DFT results

Formula & Space group & System & Functional & Remark & Zero-phonon line for electron capture in charge state -1 [eV] & Franck–Condon shift for electron capture at charge -1 [eV] & Average phonon energy ⟨ħω⟩ for electron trapping at a defect of charge -1 [meV] & Lower-bound Huang-Rhys factor for capture of an electron by the defect with charge -1 & Configuration-coordinate crossing-point barrier for electron capture by the -1 charge state [eV] & PL band maximum ħω_max for radiative capture of a CBM electron in charge state -1 [eV] \\
\hline
perovskite CaTiO$_{3}$ & Pnma, #62 & Ca on the Ti site & r²SCAN with HSE06 band edges & further charges may be stable; By its imaginary polar vibration the perfect crystal would distort at 0 K, and these numbers are for the undistorted form & 3.03 & 1.30 & 63 & 20.6 & 0.58 & 1.73 \\